Compound, Symmetry, Functional, E_f [eV/atom]
monoclinic Sc5MgSi, C2/m, DFT-r2SCAN, -0.27